DFT results

At the G0W0 with the Bethe-Salpeter equation (from r2SCAN) level, rhombohedral YIn(BO3)2 (R-3, rhombohedral) shows a lowest direct exciton energy (G0W0+BSE) of 6.62 eV and a calculated Eb of the optical-gap exciton of 0.61 eV. At the G0W0 with the Bethe-Salpeter equation (from r2SCAN) level, rhombohedral Ca2Pt3O8 (R-3m, rhombohedral) shows a lowest direct exciton energy (G0W0+BSE) of 2.30 eV and a calculated Eb of the optical-gap exciton of 0.90 eV.